Computed values

a collision-limit estimate on ωB97M-V//PBE0-D3(BJ) run on gas-phase reaction Hf(NMe2)3 → Hf(NMe2)2 + NMe2 (remark: not checked against measurements) finished: upper-limit estimate of log10(k_∞ / s⁻¹) at T = 200 °C = -19.3, upper-limit estimate of log10(k_∞ / s⁻¹) at T = 300 °C = -12.6, upper-limit estimate of log10(k_∞ / s⁻¹) at T = 400 °C = -7.9